Simulation summary

Formula	Space group	Case	Method	Arsenic-75 quadrupolar coupling constant CQ [MHz]	Spin density integrated over the atom's Voronoi cell [electrons]
zinc-blende GaAs	F-43m	interstitial Co, charge +1, spin 1, about Td symmetry, nucleus: As with 4 Ga at 2.41 to 2.46 Å, 4.98 Å from the atom with the most spin, mean of 4 alike	r2SCAN on HSE06 geometries	30.7	-0.001